Crystal & Symmetry & System & observed & Theory & Remark & Result \\
\hline
Sr4Cu2Al3 & C2/m & (110) surface, 11.7 Å film & - & BEEF-vdW & - & calculated band gap 0.00 eV \\
HfTaB$_4$ & P6/mmm & neutral Hf on the Ta site, vs. pure elements, 54 atoms/cell & - & r2SCAN & - & formation energy -1.17 eV \\
YScIn$_2$N$_4$ & P2/m & neutral vacant In site (site 1 of 2), vs. pure elements, 32 atoms/cell & - & MACE-MPA-0 (machine-learned potential) & - & formation energy 1.69 eV \\
Ba$_3$Hf$_2$BiO$_9$ & P-3 & Sr replacing Ba (site 2 of 2), on 1 of 9 sublattice sites & - & PBEsol & doubtful: the average over energy may be far from the value at the Fermi level itself, and can even change the other way & density of electronic states g(E) within roughly 0.4 eV on either side of the Fermi level 0.180 states/eV per atom \\
NaCuF$_3$ & Pnma & (001)-oriented surface, d$_{slab}$ = 5.4 Å & - & r2SCAN+D4 & - & surface energy σ 0.44 J/m² \\
CsHg2GaTe4 & I222 & (001) surface, 9.4 Å film & - & r2SCAN & - & VBM depth below vacuum 5.47 eV \\
InGeO3 & P-31m & (10-10) surface, 18.5 Å film & - & r2SCAN & - & VBM depth below vacuum 5.79 eV \\
AgSbO$_2$ & P2$_1$/m & - & - & r2SCAN & - & atomic volume 17.4 Å³ per atom \\
Sc$_3$HfPd$_4$ & R-3m & - & - & r2SCAN+SOC & - & density of electronic states g(E) within roughly 0.2 eV on either side of the Fermi level 0.654 states/eV per atom \\
Ba$_3$Pd$_3$Cu & - & (001) thin film, thickness t ≈ 15 Å (ordered-cell indices) & - & vdW-DF-cx & - & density of electronic states g(E) within roughly 0.2 eV on either side of the Fermi level 0.331 states/eV per atom \\
BSe & - & free-standing 2D crystal & - & HSE06 & - & VBM depth below vacuum 6.25 eV \\
MgGeP2 & I-42d & Pd substituting for Mg, 1 in 8 & undoped MgGeP2 (sphalerite, F-43m): band gap 2.0 eV & M06-SX & doubtful & calculated max. energy gap near E$_F$ 0.858 eV \\
NiAs-type AlP & P63/mmc & Au substituting for Al, 1 in 18 & - & r2SCAN & - & unit-cell parameter a 3.594 angstrom; length of lattice vector c 5.746 angstrom; avg. dopant–NN distance (6 neighbors) 2.564 angstrom; volumetric strain based on volume per atom 0.875 % \\
Cu$_3$SbTe$_4$ & I-42m & (100)-oriented surface, d$_{slab}$ = 15.1 Å & - & SOGGA & - & work function Φ 4.86 eV \\
BeHgZn2S4(11-20) surface & R3m & 5.6 Å slab & - & PBEsol & - & electron affinity (EA) 3.98 eV \\
L12 ScRh$_3$ & - & (311)-oriented surface, d$_{slab}$ = 5.8 Å & - & LDA & - & work function Φ 4.05 eV \\